Simulation summary

Calculations on a pair made of a Zr-on-In substitution and a Zn-on-In substitution (Zr_In–Zn_In) in cubic indium oxide (charge +1, spin 1/2, on the In site with 6 O at a mean 2.19 Å and the In site with 6 O at a mean 2.19 Å, about C1 symmetry, nucleus: In with 6 O at 2.12 to 2.26 Å, 2.26 Å from the atom with the most spin) with DFT-HSE06 (remark: the isotropic part lacks core polarization) yield a smallest-magnitude principal value of the ¹¹⁵In hyperfine tensor of -57.6 MHz, an indium-115 hyperfine tensor eigenvalue with the second-largest absolute value of -59.9 MHz and an A(¹¹⁵In) principal value (largest in magnitude) of -65.7 MHz.